DFT results

Crystal  Case  Functional  Remark  Result
hydroxylated (0001) surface of wurtzite ZnO with 5.6 bridging OH groups per nm²  surface O atom (bonded to 2 H and Zn; donating an H bond to Br, donating an H bond to O; 0.6 Å above the adsorbate-free surface's top heavy atom) beside reacted HBr (split into Br (on Zn) and H (on O)), at a coverage of 0.92/nm²  r2SCAN ΔSCF on r2SCAN+rVV10 geometries  its lab check passed, but had no case like this; the slab has an unscreened polarization field; other products may be lower  O 1s XPS shift due to final-state effects, measured from the substrate's own peak 1.75 eV
amorphous Al2O3 on amorphous SiO2  O atom (bonded to 1 Si at 1.64 Å and 1 Al at 1.68 Å with an angle of 129°; 3.5 Å from the defect's centre; 0.7 Å into the amorphous SiO2 from the interface) at interstitial H (charge +1; 1.5 Å into the amorphous SiO2 from the interface) in a stack  PBEsol ΔSCF on HSE06 geometries  atoms' shifts narrowly missed their lab check; one small model of the interface; includes a wider rearrangement of the stack; includes this model's interface dipole  O 1s CLS, screening part (ref. mean line inside defect-free a-Al2O3) 0.27 eV
alpha-quartz SiO2  Zr_Si-v_O pair, charge +2, atom: O with 1 Si at 1.62 Å and 1 Zr at 1.94 Å, 1.9 Å from the defect  r2SCAN ΔSCF  such values missed their lab check  core-hole screening component of the oxygen 1s XPS chemical shift vs. the defect-free crystal -0.75 eV